Calculated properties

Compound & Case & Method & Remark & Density of atomic contacts across the interface between film-side O and electrode-side Pt [per nm²] & Shortest distance from a film oxygen atom to an electrode platinum atom [Å] & avg. contact length, film O to electrode Pt [Å] & Density of atomic contacts across the interface between film-side Ti and electrode-side Pt [per nm²] & Shortest distance from a film titanium atom to an electrode platinum atom [Å] & avg. contact length, film Ti to electrode Pt [Å] \\
\hline
a shorted capacitor of tetragonal (P4mm) BaTiO3 (001) between Pt(001) electrodes & 17 cation planes thick, ending in TiO2, fcc Pt strained to fit the film, abrupt single-domain model, with Hf in place of all the outermost cations at its top interface, polarized toward the top interface, at the interface that the polarization points away from & r2SCAN+rVV10 & not checked against measurements & 12.7 & 2.11 & 2.11 & 25.4 & 2.94 & 2.94 \\